With r²SCAN+rVV10, we obtain for Mn3TeO6 [R-3] a magnetic moment per atom of 0.00 μB per atom. With r²SCAN+D4, we obtain for α-HgI2 a magnetic moment per atom of 0.00 μB per atom. With r2SCAN meta-GGA, we obtain for Mn2SbTe [P-6m2] (remark: the magnetic order is undecided) a magnetic moment per atom of 0.00 μB per atom. With r²SCAN+U, we obtain for K2CrF5 [P4/mmm] a magnetic moment per atom of 0.00 μB per atom. With r²SCAN+U, we obtain for FeTiO(PO4) [C2/m] a magnetic moment per atom of 0.00 μB per atom. Calculations on Cs2PaTaTe6 [Fm-3m] with r²SCAN+rVV10 yield a magnetic moment per atom of 0.00 μB per atom. Calculations on Sc2HfCo2 [I4/mmm] with DFT (PBE) yield a magnetic moment per atom of 0.00 μB per atom. Calculations on YPt [Pm-3m] with DFT (PBE) yield a magnetic moment per atom of 0.00 μB per atom. Calculations on Cs2LiLaF6 [Fm-3m] with r²SCAN0 yield a magnetic moment per atom of 0.00 μB per atom. With DFT (PBE), we obtain for CrRhP [P-62m] a magnetic moment per atom of 0.00 μB per atom. With r2SCAN meta-GGA, we obtain for CuFeF6 [P42nm] a magnetic moment per atom of 0.38 μB per atom. Calculations on CuCo(CO3)2 [P2_1/c] with r2SCAN meta-GGA yield a magnetic moment per atom of 0.00 μB per atom.